Calculated properties

According to PBEsol+DMFT, AgCr₂O₈Sc in I4̄m2 has a theoretical bandgap energy of 0.30 eV.
When unstrained Sr3V2O8 (rhombohedral, R-3m) is measured, the optical gap is 3.85 eV (fundamental absorption boundary, optical absorption). At the DFT-r2SCAN level, Sr3V2O8 in C2/m (on the lattice of Ca3V2O8) shows a theoretical bandgap energy of 4.11 eV.
According to PBEsol+DMFT, CoCrMn₂ in Fm3̄m has a theoretical bandgap energy of 0.00 eV.
At the HISS level, Al₃CoCu₈Ti₄ in P4/mmm (+1.6% biaxial strain in the (001) plane) shows a theoretical bandgap energy of 0.00 eV.
According to DFT-PBEsol, Ag₅CrP in P4/mmm (on the lattice of CrPd5P) has a theoretical bandgap energy of 0.00 eV.
At the mBEEF level, wurtzite manganese(II) sulfide (at 4.5 GPa) (remark: not the ground state; doubtful: so small a gap may close between the k-points) shows a theoretical bandgap energy of 0.09 eV.
According to DSH, C₁₀H₄F₂O₂S in Pnma has a theoretical bandgap energy of 6.34 eV.
According to DFT-HSE06, NbPdSi in Pnma (-1.2% biaxial strain in the (010) plane) has a theoretical bandgap energy of 0.00 eV.